DFT results

gas-phase reaction SnMe3(NHtBu) → SnMe3(NH2) + Me2C=CH2 | transition-state theory on CCSD(T)//PBE0-D3(BJ) (remark: not checked against measurements) | common logarithm of the unimolecular rate coefficient in the high-pressure limit (s⁻¹), 200 °C -16.6 | common logarithm of the unimolecular rate coefficient in the high-pressure limit (s⁻¹), 300 °C -11.3 | common logarithm of the unimolecular rate coefficient in the high-pressure limit (s⁻¹), 400 °C -7.7
gas-phase reaction TiEt(OMe)3 → TiH(OMe)3 + C2H4 | transition-state theory on CCSD(T)//PBE0-D3(BJ) (remark: not checked against measurements) | common logarithm of the unimolecular rate coefficient in the high-pressure limit (s⁻¹), 200 °C -4.8 | common logarithm of the unimolecular rate coefficient in the high-pressure limit (s⁻¹), 300 °C -1.7 | common logarithm of the unimolecular rate coefficient in the high-pressure limit (s⁻¹), 400 °C 0.5
gas-phase reaction BH2(OMe) → BH3 + HCHO | transition-state theory on r²SCAN-D4//ωB97M-V (remark: not checked against measurements; the saddle lies below the separated products) | common logarithm of the unimolecular rate coefficient in the high-pressure limit (s⁻¹), 200 °C -11.8 | common logarithm of the unimolecular rate coefficient in the high-pressure limit (s⁻¹), 300 °C -7.3 | common logarithm of the unimolecular rate coefficient in the high-pressure limit (s⁻¹), 400 °C -4.1
gas-phase reaction Sn(NiPr2)4 → SnH(NiPr2)3 + iPrN=CMe2 | transition-state theory on ωB97M(2)//PBE0-D3(BJ) (remark: not checked against measurements) | common logarithm of the unimolecular rate coefficient in the high-pressure limit (s⁻¹), 200 °C -14.1 | common logarithm of the unimolecular rate coefficient in the high-pressure limit (s⁻¹), 300 °C -9.3 | common logarithm of the unimolecular rate coefficient in the high-pressure limit (s⁻¹), 400 °C -5.9
gas-phase reaction BiH2(NCO) → BiH + HNCO | transition-state theory on ωB97M(2)//PBE0-D3(BJ) (remark: not checked against measurements; the products need a change of spin) | common logarithm of the unimolecular rate coefficient in the high-pressure limit (s⁻¹), 200 °C -4.3 | common logarithm of the unimolecular rate coefficient in the high-pressure limit (s⁻¹), 300 °C -1.2 | common logarithm of the unimolecular rate coefficient in the high-pressure limit (s⁻¹), 400 °C 1.0
gas-phase reaction MoHF3 → MoF2 + HF | transition-state theory on ωB97M-V//PBE0-D3(BJ) (remark: not checked against measurements; spin-contaminated; the products need a change of spin) | common logarithm of the unimolecular rate coefficient in the high-pressure limit (s⁻¹), 200 °C -15.9 | common logarithm of the unimolecular rate coefficient in the high-pressure limit (s⁻¹), 300 °C -10.6 | common logarithm of the unimolecular rate coefficient in the high-pressure limit (s⁻¹), 400 °C -6.9
the gas-phase reaction Be(OMe)2 → BeH(OMe) + HCHO | transition-state theory on PBE0-D3(BJ) (remark: not checked against measurements; the saddle lies below the separated products) | common logarithm of the unimolecular rate coefficient in the high-pressure limit (s⁻¹), 200 °C -12.9 | common logarithm of the unimolecular rate coefficient in the high-pressure limit (s⁻¹), 300 °C -8.4 | common logarithm of the unimolecular rate coefficient in the high-pressure limit (s⁻¹), 400 °C -5.2
gas-phase reaction Zr(vinyl)Cl3 → ZrHCl3 + C2H2 | transition-state theory on ωB97M-V//PBE0-D3(BJ) (remark: not checked against measurements; the saddle lies below the separated products) | common logarithm of the unimolecular rate coefficient in the high-pressure limit (s⁻¹), 200 °C -5.6 | common logarithm of the unimolecular rate coefficient in the high-pressure limit (s⁻¹), 300 °C -2.3 | common logarithm of the unimolecular rate coefficient in the high-pressure limit (s⁻¹), 400 °C 0.1
gas-phase reaction TeHEt → TeH2 + C2H4 | transition-state theory on PBE0-D3(BJ) (remark: not checked against measurements) | common logarithm of the unimolecular rate coefficient in the high-pressure limit (s⁻¹), 200 °C -8.5 | common logarithm of the unimolecular rate coefficient in the high-pressure limit (s⁻¹), 300 °C -4.5 | common logarithm of the unimolecular rate coefficient in the high-pressure limit (s⁻¹), 400 °C -1.7
the gas-phase reaction InH2(nPr) → InH3 + propene | transition-state theory on ωB97M-V//PBE0-D3(BJ) (remark: not checked against measurements) | common logarithm of the unimolecular rate coefficient in the high-pressure limit (s⁻¹), 200 °C -2.7 | common logarithm of the unimolecular rate coefficient in the high-pressure limit (s⁻¹), 300 °C 0.0 | common logarithm of the unimolecular rate coefficient in the high-pressure limit (s⁻¹), 400 °C 2.0
gas-phase reaction In(NEt2)3 → In(NHEt)(NEt2)2 + C2H4 | transition-state theory on ωB97M(2)//PBE0-D3(BJ) (remark: not checked against measurements) | common logarithm of the unimolecular rate coefficient in the high-pressure limit (s⁻¹), 200 °C -15.0 | common logarithm of the unimolecular rate coefficient in the high-pressure limit (s⁻¹), 300 °C -10.0 | common logarithm of the unimolecular rate coefficient in the high-pressure limit (s⁻¹), 400 °C -6.5
gas-phase reaction SnCl3(NHEt) → SnHCl3 + HN=CHMe | transition-state theory on r²SCAN-D4//PBE0-D3(BJ) (remark: not checked against measurements) | common logarithm of the unimolecular rate coefficient in the high-pressure limit (s⁻¹), 200 °C -9.7 | common logarithm of the unimolecular rate coefficient in the high-pressure limit (s⁻¹), 300 °C -5.7 | common logarithm of the unimolecular rate coefficient in the high-pressure limit (s⁻¹), 400 °C -2.8
gas-phase reaction Zr(NHiPr)(NMe2)3 → Zr(NH2)(NMe2)3 + propene | transition-state theory on ωB97M(2)//PBE0-D3(BJ) (remark: not checked against measurements) | common logarithm of the unimolecular rate coefficient in the high-pressure limit (s⁻¹), 200 °C -18.5 | common logarithm of the unimolecular rate coefficient in the high-pressure limit (s⁻¹), 300 °C -13.0 | common logarithm of the unimolecular rate coefficient in the high-pressure limit (s⁻¹), 400 °C -9.1
gas-phase reaction GeH3(SMe) → GeH2 + MeSH | transition-state theory on ωB97M(2)//PBE0-D3(BJ) (remark: not checked against measurements) | common logarithm of the unimolecular rate coefficient in the high-pressure limit (s⁻¹), 200 °C -9.6 | common logarithm of the unimolecular rate coefficient in the high-pressure limit (s⁻¹), 300 °C -5.5 | common logarithm of the unimolecular rate coefficient in the high-pressure limit (s⁻¹), 400 °C -2.7
gas-phase reaction Si(NMe2)3(StBu) → Si(NMe2)3(SH) + Me2C=CH2 | transition-state theory on CCSD(T)//PBE0-D3(BJ) (remark: not checked against measurements) | common logarithm of the unimolecular rate coefficient in the high-pressure limit (s⁻¹), 200 °C -11.8 | common logarithm of the unimolecular rate coefficient in the high-pressure limit (s⁻¹), 300 °C -7.3 | common logarithm of the unimolecular rate coefficient in the high-pressure limit (s⁻¹), 400 °C -4.1
gas-phase reaction GaH2(OH) → GaH + H2O | transition-state theory on ωB97M-V//PBE0-D3(BJ) (remark: not checked against measurements) | common logarithm of the unimolecular rate coefficient in the high-pressure limit (s⁻¹), 200 °C -13.2 | common logarithm of the unimolecular rate coefficient in the high-pressure limit (s⁻¹), 300 °C -8.5 | common logarithm of the unimolecular rate coefficient in the high-pressure limit (s⁻¹), 400 °C -5.1